r2SCAN run on Cl substituting for Al at the Σ5 (310)[001] symmetric tilt grain boundary in NiAl with the CsCl structure, on an Al site at a distance of 1.0 Å from the grain boundary plane, 1 solute atom per 0.78 nm² of boundary (remark: not checked against measurements; the solute relaxes over 1 Å off that site) finished: E_seg relative to a substitutional site in bulk NiAl (negative if bound) = -2.09 eV